Computed values

## RuIr3 (Pm-3m, no. 221), 193Ir Mössbauer spectroscopy
DFT-r2SCAN results
Ir isomer shift relative to Ir metal: 0.42 mm/s